DFT results

At the DFT-PBEsol level, the band of the Si-O stretch of OH bonded to Hf and Si (mixed with the torsion of OH bonded to Si; 2 modes per cell) at the reacting site before the step Hf-O-H* + ZnEt2 → Hf-O-ZnEt* + C2H6 (earlier: HfCl4 binds at O-H and loses Cl as HCl, then H2O replaces the grafted group's Cl with OH, releasing HCl (three times)) on OH-terminated α-cristobalite SiO2(101) with 4.9 single Si-OH groups per nm² (1.6 nm² cell) shows an average bond length for the stretching mode of 1.679 Å.